DFT results

## ScRbCs$_{2}$F$_{6}$ (space group Fm$\bar{3}$m, cubic)
r²SCAN results
rigidity modulus: 15 GPa
Young's modulus E: 39 GPa

## NiSi$_{3}$ (space group R$\bar{3}$m, rhombohedral)
r²SCAN results
formation energy from the elements: -0.3 eV atom⁻¹

## Fe9Ni2Pt5 (space group P4/mmm), (221) surface
r²SCAN results
work function: 4.9 eV

## ZrAu$_{2}$Pt$_{2}$O$_{5}$ (space group P2$_{1}$/m, monoclinic)
r²SCAN results
formation energy from the elements: -1.3 eV atom⁻¹

## TiFeCoGe (space group F-43m)
r²SCAN results
formation energy from the elements: -0.4 eV atom⁻¹

## (101) RhCoAs surface (space group Pnma, orthorhombic)
r²SCAN results
work function: 4.7 eV

## ZrCa$_{3}$O$_{5}$ (space group Cmc2$_{1}$, orthorhombic)
r²SCAN results
total magnetic moment per atom: 0.0 μ_B/atom

## Fe$_{3}$ZnAg$_{3}$F$_{14}$ (space group R$\bar{3}$m, rhombohedral)
r²SCAN results
rigidity modulus: 33 GPa
Young's modulus E: 85 GPa